Task: estimate the HSE06 result for an In vacancy near the interface of Al2O3 on cation-terminated In0.5Ga0.5As(001) (9.3 Å into the In0.5Ga0.5As from interface 2, the lower cation-terminated (001) face of In0.5Ga0.5As against Al2O3, at a site bonded to 4 As) (remark: one site in one model; one charge is only metastable; the defect moves or rebonds away from this site; this method missed its lab check).
Answer: ε(+2/+1) − E_VBM, In0.5Ga0.5As -0.19 eV, EC − Et (+2/+1, In0.5Ga0.5As) 0.71 eV, Fermi level above the amorphous Al2O3 VBM at which charge states +2 and +1 have equal formation energy 1.68 eV and CTL (+2/+1) depth below the a-Al2O3 CBM 3.75 eV